Formula  Symmetry  Case  Method  Remark  ΔE_sub [eV]
WTa2Zr2C5  #8  Hf atom occupying a Zr lattice site (site 2 of 2), 1 in 6  r2SCAN+SOC  doubtful: it includes the strain energy of another functional's geometry  -0.12
Sr2Zn2GeSn  #187  Si atom occupying a Ge lattice site, 1 in 4  DFT-PBEsol  -  0.34
rhombohedral double perovskite TaBiBa2O6  -  In atom occupying a Bi lattice site, 1 in 4  DFT-r2SCAN  -  -1.74
Cu3MoTe4  #215  I atom occupying a Te lattice site, 1 in 16  DFT-HSE06  -  0.71